{"compound": "Fe3RhO6", "space_group": "Pna21", "method": "r²SCAN+U, by a search for non-collinear orders", "total magnetization from a noncollinear calculation [μB per formula unit]": 1.50}